First-principles data

Ni6SbAs [Cmmm] | r2SCAN | N(E) within ~0.2 eV of EF 0.805 states/eV per atom
intermetallic MgScCu3Ag [R3m] | WC | N(E) within ~0.2 eV of EF 0.543 states/eV per atom
Zr2Ge [I4/mcm] | LDA | N(E) within ~0.2 eV of EF 0.501 states/eV per atom
intermetallic MgTiCu4 [F-43m] | vdW-DF-C09 | N(E) within ~0.2 eV of EF 0.559 states/eV per atom
PdFeOTe [P4/nmm], at 4.5 GPa | PBEsol+SOC | N(E) within ~0.2 eV of EF 0.788 states/eV per atom | maximum spin magnetic moment on a single atom 2.724 μ_B | max. abs. orbital moment on a single atom 0.033 μ_B
CrCo2In Heusler alloy | r2SCAN | N(E) within ~0.2 eV of EF 0.956 states/eV per atom | Fermi velocity averaged over the Fermi surface 1.967 10⁵ m/s | spin polarization around the Fermi energy 18.58 % | maximum spin magnetic moment on a single atom 2.180 μ_B
calcium zinc silicide CaZn2Si [R-3m] | r²SCAN+SOC | N(E) within ~0.2 eV of EF 0.408 states/eV per atom | Fermi velocity averaged over the Fermi surface 6.607 10⁵ m/s
intermetallic YScCu [I4mm], at the lattice parameters of YScAg | HSEsol | N(E) within ~0.2 eV of EF 0.598 states/eV per atom | spin polarization around the Fermi energy -7.83 % | maximum spin magnetic moment on a single atom 0.068 μ_B
intermetallic MgPdGa [P-6m2] | BEEF-vdW | N(E) within ~0.2 eV of EF 0.295 states/eV per atom | Fermi velocity averaged over the Fermi surface 8.778 10⁵ m/s | direction-averaged Drude plasma frequency 6.219 eV | in-plane Drude plasma frequency 6.873 eV | ħω_p,c 4.642 eV | direction-averaged ρλ 12.48 10⁻¹⁶ Ω m²
intermetallic Y3CuZn2 [P4/mmm] | HISS | N(E) within ~0.2 eV of EF 0.589 states/eV per atom
L21 TiRu2Ge | optB88-vdW | N(E) within ~0.2 eV of EF 0.062 states/eV per atom
intermetallic Ag3Cu [I4/mmm] | optB88-vdW | N(E) within ~0.2 eV of EF 0.285 states/eV per atom | Fermi velocity averaged over the Fermi surface 12.63 10⁵ m/s
Nb2V2CN3 [P3m1] | optB88-vdW | N(E) within ~0.2 eV of EF 0.555 states/eV per atom
zirconium aluminum carbide Zr2AlC [R3m] | WC | N(E) within ~0.2 eV of EF 0.371 states/eV per atom | Fermi velocity averaged over the Fermi surface 4.480 10⁵ m/s
lithium palladium hydride LiPdH [P4/mmm] | HSE06 | N(E) within ~0.2 eV of EF 0.118 states/eV per atom
VFe3 [Pm-3m], +1% uniaxial strain along [111] | PBEsol (remark: doubtful) | N(E) within ~0.2 eV of EF 0.955 states/eV per atom | Fermi velocity averaged over the Fermi surface 3.636 10⁵ m/s | spin polarization around the Fermi energy -35.43 % | maximum spin magnetic moment on a single atom 1.107 μ_B | ΔE vs. the undeformed cell 1.360 meV atom⁻¹ | axial stress under uniaxial loading (tensile positive) 4.027 GPa
Ge4C [R3m] | r²SCAN+SOC | N(E) within ~0.2 eV of EF 0.092 states/eV per atom
intermetallic TiRu2RhAl2 [Cmmm], under uniaxial strain of +2.4% in the [010] direction, other dimensions fixed | HSE06 | N(E) within ~0.2 eV of EF 0.243 states/eV per atom | ΔE vs. the undeformed cell 9.060 meV atom⁻¹ | axial stress under uniaxial loading (tensile positive) 8.806 GPa
XA-type Fe2CoSi, +1.5% isotropic strain within the (001) plane | r2SCAN | N(E) within ~0.2 eV of EF 0.534 states/eV per atom | Fermi velocity averaged over the Fermi surface 3.982 10⁵ m/s | spin polarization around the Fermi energy -15.87 % | maximum spin magnetic moment on a single atom 2.836 μ_B | ΔE vs. the undeformed cell 3.327 meV atom⁻¹ | direction-averaged in-plane stress σip (positive for tension) 3.438 GPa
ZrCuZn2 [F-43m], on the lattice of ZrAuZn2 | r2SCAN | N(E) within ~0.2 eV of EF 0.364 states/eV per atom | Fermi velocity averaged over the Fermi surface 6.520 10⁵ m/s | direction-averaged Drude plasma frequency 5.054 eV | direction-averaged ρλ 13.10 10⁻¹⁶ Ω m²
intermetallic LaHf2Ga2 [I4/mmm] | LAK | N(E) within ~0.2 eV of EF 0.956 states/eV per atom
intermetallic Ni3Ag3Sn2 [P-6m2] | TM | N(E) within ~0.2 eV of EF 0.596 states/eV per atom
Al4Sb3As [R-3m] | LDA | N(E) within ~0.2 eV of EF 0.408 states/eV per atom
MnS2 [R-3m] | optB86b-vdW | N(E) within ~0.2 eV of EF 0.446 states/eV per atom | Fermi velocity averaged over the Fermi surface 2.448 10⁵ m/s | spin polarization around the Fermi energy -13.66 % | maximum spin magnetic moment on a single atom 2.729 μ_B [measured: MnS2 (Pa-3): ordered moment 5 μB (for Mn, 4.2 K)]